Computed values

tetragonal FeNi3Al4 in #123 by DFT-r2SCAN -> log moment slope with log volume 1.85, hydrostatic bulk modulus 155 GPa
Fe5Si in Cmmm by DFT-r2SCAN -> log moment slope with log volume 0.93, hydrostatic bulk modulus 150 GPa
tetragonal CeNiSi in #109 by DFT-r2SCAN -> log moment slope with log volume 4.84, hydrostatic bulk modulus 92.8 GPa
tetragonal Co2Ni in #139 by DFT-r2SCAN -> log moment slope with log volume 0.51, hydrostatic bulk modulus 209 GPa
monoclinic Tb4Mg3Co2 in #10 by DFT-r2SCAN (remark: 4f moments left out) -> log moment slope with log volume 1.12, hydrostatic bulk modulus 46.1 GPa
orthorhombic Ti6TaBi in #38 by DFT-r2SCAN -> log moment slope with log volume 2.03, hydrostatic bulk modulus 111 GPa
hexagonal Ba2IrO6 in #186 by DFT-r2SCAN -> log moment slope with log volume 0.04, hydrostatic bulk modulus 75.1 GPa
Ca2Co2Ge2C in C2/m by DFT-r2SCAN -> log moment slope with log volume 2.84, hydrostatic bulk modulus 80.3 GPa
Dy4CrGa12 in Im-3m by DFT-r2SCAN (remark: 4f moments left out) -> log moment slope with log volume 1.12, hydrostatic bulk modulus 80.1 GPa
cubic La12Co6Zn in #204 by DFT-r2SCAN -> log moment slope with log volume 2.90, hydrostatic bulk modulus 35.7 GPa
hexagonal Ta2Se3S in #187 by r2SCAN+rVV10 -> log moment slope with log volume 0.70, hydrostatic bulk modulus 38.3 GPa
orthorhombic YCrFe11 in #44 by DFT-r2SCAN -> log moment slope with log volume 0.69, hydrostatic bulk modulus 137 GPa
tetragonal Fe2Pt3Cu in #123 by DFT-r2SCAN -> log moment slope with log volume 0.41, hydrostatic bulk modulus 214 GPa
Cu6MnTaS8 in P-4m2 by DFT-r2SCAN -> log moment slope with log volume 0.15, hydrostatic bulk modulus 43.2 GPa
MnNi6In in P4/mmm by DFT-r2SCAN -> log moment slope with log volume 0.89, hydrostatic bulk modulus 176 GPa
orthorhombic Y3Ti2Al9 in #71 by DFT-r2SCAN -> log moment slope with log volume 1.80, hydrostatic bulk modulus 86.5 GPa